{"compound": "diamond cubic Si", "space_group": "Fd-3m, #227", "system": "F–As defect pair (F_i–As_Si), charge +1, spin 1/2, about Cs symmetry, nucleus: Si with 4 Si at 2.34 to 2.36 Å, 5.51 Å from the atom with the most spin, mean of 2 alike", "method": "DD-PBE0 on HSE06 geometries", "remark": "this charge is never the stable one; probably depends on the cell's size; the isotropic part lacks core polarization", "²⁹Si isotropic hyperfine coupling constant [MHz]": -24.7, "anisotropic ²⁹Si hyperfine constant b (A∥ = a + 2b) [MHz]": -1.06}
{"compound": "low quartz (SiO2)", "system": "Ir interstitial (Ir_i), charge +1, spin 1, about C2 symmetry, nucleus: Si with 4 O at 1.60 to 1.63 Å, 3.4 Å from the atom with the most spin, mean of 2 alike", "method": "PBEsol on HSE06 geometries", "remark": "the isotropic part lacks core polarization", "²⁹Si isotropic hyperfine coupling constant [MHz]": 1.30, "anisotropic ²⁹Si hyperfine constant b (A∥ = a + 2b) [MHz]": -0.36}
{"compound": "4H-SiC", "space_group": "P63mc, #186", "system": "vacancy–P defect pair (VC–PC), 4H polytype, charge 0, spin 1/2, on the hexagonal site of C and the quasi-cubic site of C, about Cs symmetry, nucleus: Si with 4 C at 1.88 to 1.90 Å, 3.11 Å from the atom with the most spin, mean of 2 alike", "method": "DD-PBE0 on HSE06 geometries", "remark": "this charge is never the stable one; rough, as it's sensitive to the k-mesh; the isotropic part lacks core polarization", "²⁹Si isotropic hyperfine coupling constant [MHz]": -8.19, "anisotropic ²⁹Si hyperfine constant b (A∥ = a + 2b) [MHz]": -2.37}
{"compound": "beta-Si3N4", "system": "O atom occupying a N lattice site (ON), charge -2, spin 1/2, on the N site with 3 Si at a mean 1.74 Å, about C1 symmetry, nucleus: Si with 1 O at 1.65 Å and 3 N at 1.75 to 1.82 Å, with the most spin", "method": "DFT-HSE06", "remark": "this charge is never the stable one; the isotropic part lacks core polarization", "²⁹Si isotropic hyperfine coupling constant [MHz]": -268, "anisotropic ²⁹Si hyperfine constant b (A∥ = a + 2b) [MHz]": -25.6}
{"compound": "sinoite (Si2N2O)", "system": "Ti atom occupying a Si lattice site (TiSi), charge -1, spin 1/2, about C1 symmetry, nucleus: Si with 1 O at 1.63 Å and 3 N at 1.67 to 1.74 Å, 3.02 Å from the atom with the most spin", "method": "PBEsol on HSE06 geometries", "remark": "the isotropic part lacks core polarization", "²⁹Si isotropic hyperfine coupling constant [MHz]": -19.8, "anisotropic ²⁹Si hyperfine constant b (A∥ = a + 2b) [MHz]": -1.26}
{"compound": "zinc-blende SiGe", "space_group": "F-43m", "system": "B on Ge's site next to interstitial H, an ordered alloy, charge -1, spin 1/2, about C3v symmetry, nucleus: Si with 1 B at 2.05 Å and 3 Ge at 2.40 to 2.44 Å, 4.05 Å from the atom with the most spin, mean of 3 alike", "method": "r²SCAN on HSE06 geometries", "remark": "this charge is never the stable one; probably depends on the cell's size; the isotropic part lacks core polarization", "²⁹Si isotropic hyperfine coupling constant [MHz]": 9.08, "anisotropic ²⁹Si hyperfine constant b (A∥ = a + 2b) [MHz]": -0.62}
{"compound": "bixbyite In2O3", "space_group": "Ia-3", "system": "Si on In's site next to interstitial O, charge 0, spin 1/2, on the In site with 6 O at a mean 2.19 Å, about C1 symmetry, nucleus: Si with 4 O at 1.62 to 1.68 Å, part of the defect, 3.49 Å from the atom with the most spin", "method": "r²SCAN on HSE06 geometries", "remark": "this charge is never the stable one; the isotropic part lacks core polarization", "²⁹Si isotropic hyperfine coupling constant [MHz]": -7.54, "anisotropic ²⁹Si hyperfine constant b (A∥ = a + 2b) [MHz]": -3.63}